Simulation summary

With r²SCAN+rVV10, we obtain for a free-standing α-Ga2O3(10-10) thin film (corundum, R-3c, 10 cation layers) (orientation given for a 5.0 × 5.0 × 13.4 Å bulk cell, each surface carrying 7 adsorbed H2O per 67 Å²) (remark: not checked against measurements; some molecules are loosely bound and turn easily; sensitive to the arrangement of H) a change from the bulk in the spacing between cation layers 1 and 2 (counted from the face with the higher vacuum level) of 2.6 %, a change from the bulk in the spacing between cation layers 2 and 3 (counted from the face with the higher vacuum level) of -1.1 %, a change from the bulk in the spacing between cation layers 3 and 4 (counted from the face with the higher vacuum level) of 0.5 %, a change from the bulk in the spacing between cation layers 4 and 5 (counted from the face with the higher vacuum level) of -0.6 %, a change from the bulk in the spacing between cation layers 5 and 6 (counted from the face with the higher vacuum level) of 0.3 % and a change from the bulk in the spacing between cation layers 6 and 7 (counted from the face with the higher vacuum level) of -0.6 %.